A surface Al atom (bonded to 3 N; 1.8 Å below the adsorbate-free surface's top heavy atom; one of 2 alike) beside intact adsorbed aniline on F-covered AlN(0001) (3 F per 4 topmost Al) (adsorption density 1.00 nm⁻²) was studied in HSE06 ΔSCF on r2SCAN+rVV10 geometries (remark: its lab check passed, but had no case like this; the slab has an unscreened polarization field; the slab's own field lowers the top's lines by roughly 0.55 eV against the substrate's; a bond of the surface opens), where its Al 2p3/2 core-level shift with respect to the substrate line equals 0.60 eV. Within HSE06 ΔSCF on r2SCAN+rVV10 geometries, a surface Al atom (bonded to 6 O; 0.7 Å below the adsorbate-free surface's top heavy atom) beside reacted SF4 (split into F3S (on O) and F (on Al)) on pristine α-Al2O3(0001) (adsorption density 0.73 nm⁻²) (remark: its lab check passed, but had no case like this; other products may be lower) is found to have an Al 2p3/2 core-level shift with respect to the substrate line of -0.14 eV.